DFT results

| compound | space group | system | theory | volume [Å³ per atom] |
|---|---|---|---|---|
| CsNaPH | P3m1 | under an applied pressure of 1 GPa | DFT (r2SCAN) | 26.0 |
| Cd₂Zn₃S₂Te₃ | R3m | +2.4% (0001) biaxial strain | r2SCAN+D4 | 27.8 |
| ZrTiTe₄ | P2/m | - | r2SCAN+D3(BJ) | 28.8 |
| MgVN₂ | R3̄m | - | hybrid DFT (HSE06) | 9.0 |